Simulation summary

PET-OMat-S (machine-learned potential) predicts that Ge6Si3C in I-4m2 has a lowest zone-centre optic mode frequency (negative when imaginary) of 70.07 1/cm.

PET-OMat-S (machine-learned potential) gives K2InBr4Cl in I4mm a lowest zone-centre optic mode frequency (negative when imaginary) of -28.95 1/cm.

PBEsol gives RbLiHgSe2 in I-4m2 a lowest zone-centre optic mode frequency (negative when imaginary) of 49.94 1/cm.

PET-MAD-S 1.6 (machine-learned potential) gives Mg2Sc6N in Fm-3m a lowest zone-centre optic mode frequency (negative when imaginary) of 124.1 1/cm.

PET-OMat-S (machine-learned potential) predicts that MoCr4Mg in F-43m has a lowest zone-centre optic mode frequency (negative when imaginary) of 184.3 1/cm.

HSE06 gives W3TiC2Ge2 in P3m1 a lowest zone-centre optic mode frequency (negative when imaginary) of 76.07 1/cm.

PET-MAD-S 1.6 (machine-learned potential) gives AgNaZnSiTe4 in I-4 a lowest zone-centre optic mode frequency (negative when imaginary) of 43.28 1/cm.

PET-OMat-S (machine-learned potential) gives Mg2PbSnTe4 in P2/m a lowest zone-centre optic mode frequency (negative when imaginary) of 30.75 1/cm.

SevenNet-l3i5 (machine-learned potential) predicts that Pb2V3O8 in C2/m has a lowest zone-centre optic mode frequency (negative when imaginary) of 61.18 1/cm.

PET-OMat-S (machine-learned potential) gives Ca3Ag2Sn in P4/mmm a lowest zone-centre optic mode frequency (negative when imaginary) of 58.77 1/cm.

PET-OMat-S (machine-learned potential) gives Ir4Ni5 in I4/mmm a lowest zone-centre optic mode frequency (negative when imaginary) of -107.9 1/cm.

PBEsol predicts that ScGa2Al2 in I4/mmm has a lowest zone-centre optic mode frequency (negative when imaginary) of 87.52 1/cm.

PBEsol predicts that Ca2ScBiO6 in Fm-3m has a lowest zone-centre optic mode frequency (negative when imaginary) of -237.4 1/cm.

PET-OMat-S (machine-learned potential) gives RhNi6Cu in P4/mmm a lowest zone-centre optic mode frequency (negative when imaginary) of 137.1 1/cm.

PBEsol+SOC predicts that Sr3GeS in Pm-3m has a lowest zone-centre optic mode frequency (negative when imaginary) of -46.66 1/cm.

PBEsol gives Nb3Mn5Co3Ga in P3m1 a lowest zone-centre optic mode frequency (negative when imaginary) of 103.6 1/cm.